DFT results

compound & space group & system & functional & remark & result \\
\hline
tetragonal Ti$_{3}$Ru$_{8}$Al$_{5}$ & I4mm & - & DFT-r2SCAN & - & density of states within about 0.4 eV of the Fermi energy 0.645 states/eV per atom \\
tetragonal HfSn$_{2}$SiO$_{8}$ & I-4m2 & substitutional gallium impurity at the silicon site (GaSi), 1 in 4 & r2SCAN+D3(BJ)-ATM & - & net spin magnetic moment per cell 1 μB; largest atomic spin magnetic moment 0.086 μB \\
hexagonal SrMgAl$_{4}$(10-10) surface & P6/mmm & 4.0 Å film & DFT-HSE06 & doubtful & density of states within about 0.2 eV of the Fermi energy 0.271 states/eV per atom \\
tetragonal MgZn$_{2}$S$_{3}$(100) surface & I-4m2 & 7.7 Å film & r2SCAN+D4 & doubtful: it includes the strain energy of another functional's geometry & specific surface energy 0.68 J/m2 \\
tetragonal Pt$_{6}$AuIn & P4/mmm & substitutional gallium impurity at the platinum site (GaPt) (next to 4 Au and 8 Pt), 1 in 24 & SOGGA & - & density of states within about 0.4 eV of the Fermi energy 0.822 states/eV per atom \\
triclinic Au$_{5}$Ga$_{2}$Sn$_{2}$ & P-1 & - & DFT-r2SCAN & - & E$_{form}$ -0.14 eV atom⁻¹ \\
PdCoGe & P-62m & neutral Ge vacancy (next to 3 Co, 2 Ge and 6 Pd), 27-atom cell & DFT-r2SCAN & not the ground state; doubtful & net spin magnetic moment per cell 15.29 μB \\
FePtNi & P4mm & neutral Pt vacancy (next to 5 Fe and 8 Pt), 24-atom cell & DFT-PBEsol & - & density of states within about 0.4 eV of the Fermi energy 1.276 states/eV per atom; spin polarization around the Fermi energy -36.17 %; net spin magnetic moment per cell 28.62 μB; largest atomic spin magnetic moment 2.827 μB \\
trigonal La$_{2}$PdAl$_{6}$(10-10) surface & P-3m1 & 10.5 Å film & DFT-r2SCAN & - & specific surface energy 0.93 J/m2 \\
FePd3 & I4/mmm & (100) surface, 5.8 Å film & PBEsol+DMFT & - & maximum long-time d-shell magnetic moment in the paramagnetic phase 3.093 μB; largest unscreened (instantaneous) d-shell local moment 3.175 μB \\
monoclinic PdNb$_{2}$Te$_{6}$ & C2/m & 2D form, 2 layers & HSE06+D3(BJ) & - & E$_{vac}$ − E$_{F}$ 4.88 eV \\
Ta5B2P & Fmmm & neutral Ta vacancy (9-fold site), 32-atom cell, from the pure elements & DFT-HSE06 & doubtful: it includes the strain energy of another functional's geometry & defect formation energy 4.88 eV \\
NiTaO4 & I41md & (110) surface, 4.6 Å film & SOGGA & - & magnetic moment 0.17 μB/atom \\
triclinic CdHg$_{2}$SeO$_{6}$(001) surface & P-1 & 13.9 Å film & DFT-r2SCAN & - & calculated lowest direct band-gap energy E$_{dir}$ 1.760 eV \\
monoclinic CdHgZn$_{8}$Se$_{6}$Te$_{4}$ & C2 & - & SevenNet-0 (machine-learned potential) & - & E$_{form}$ -0.56 eV atom⁻¹ \\
rhombohedral Ni$_{6}$ZnGa$_{8}$ & R-3 & neutral gallium self-interstitial ($\mathrm{Ga_{i}}$), 30-atom cell, from the pure elements & r2SCAN+rVV10 & - & defect formation energy 0.57 eV \\
triclinic Fe$_{4}$Pt$_{5}$Ni$_{4}$ & P-1 & neutral vacancy on the iron sublattice (VFe), 26-atom cell, from the pure elements & DFT-r2SCAN & - & defect formation energy 1.57 eV \\
monoclinic Ca$_{3}$Pd$_{2}$Sn$_{3}$(010) surface & C2/m & 9.2 Å film & AM05 & doubtful: it includes the strain energy of another functional's geometry & specific surface energy 1.04 J/m2 \\
Lu2CCl2 & R-3m & - & rev-vdW-DF2 & - & average volume per atom 20.1 A^3/atom \\
triclinic Mo$_{4}$S$_{2}$Se$_{3}$Te$_{3}$ & P1 & substitutional bismuth impurity at the tellurium site (BiTe) (site 2 of 3), 1 in 6 & PET-MAD-S 1.6+D3(BJ) (machine-learned potential) & - & substitutional energy 0.93 eV \\
SrLaCuSe3 & P21/m & - & PET-OMAD-S (machine-learned potential) & - & B$_{0}$ 44 GPa \\
cubic Sn$_{4}$Ge$_{3}$C & P-43m & - & DFT-PBEsol & - & average volume per atom 24.9 A^3/atom \\
cubic Hg$_{2}$Zn$_{2}$OF$_{6}$ & Fd-3m & neutral vacancy on the oxygen sublattice (VO), 44-atom cell, from the pure elements & DFT-r2SCAN & - & defect formation energy 2.03 eV \\
MgPb2S3 & Immm & (100) surface, 7.9 Å film & DFT-r2SCAN & - & calculated lowest direct band-gap energy E$_{dir}$ 2.132 eV \\
TiPt7 & C2/m & Zr substituting for Ti, 1 in 4 & DFT-HSE06 & - & density of states within about 0.4 eV of the Fermi energy 0.606 states/eV per atom \\
orthorhombic Zn$_{2}$HfO$_{4}$(010) surface & Pbam & 4.8 Å film & DFT-HSE06 & - & electron affinity 2.33 eV \\
cubic MgRhCoSi(110) surface & F-43m & 8.2 Å film & DFT (LDA) & - & E$_{vac}$ − E$_{F}$ 4.58 eV \\
FeCo2Al8 & Immm & neutral Al vacancy (11-fold site), 33-atom cell & DFT-PBEsol & not the ground state & density of states within about 0.4 eV of the Fermi energy 0.380 states/eV per atom; spin polarization around the Fermi energy 0.19 %; net spin magnetic moment per cell 1.924 μB; largest atomic spin magnetic moment 0.606 μB \\
monoclinic TiCl$_{3}$ & C2/c & - & HSE06+D3(BJ) & doubtful & calculated maximum bandgap in the neighbourhood of the Fermi energy 1.941 eV \\
C1 Mo1 N2 Nb2 & P3m1, trigonal & neutral N on the C site, calculated in a cell of 24 atoms & DFT-r2SCAN & - & density of states within about 0.4 eV of the Fermi energy 0.144 states/eV per atom \\
rhombohedral Y$_{2}$ScAlO$_{6}$ & R-3 & substitutional lead impurity at the scandium site (PbSc), 1 in 4 & GW (G0W0@HSE06) & - & calculated energy gap between occupied and unoccupied states 2.095 eV \\
monoclinic CaLa$_{2}$Se$_{4}$ & P2/m & neutral antisite calcium on the lanthanum sublattice (CaLa) (site 1 of 2), 28-atom cell & r2SCAN0 & - & calculated maximum bandgap in the neighbourhood of the Fermi energy 2.659 eV; calculated energy gap between occupied and unoccupied states 0.000 eV \\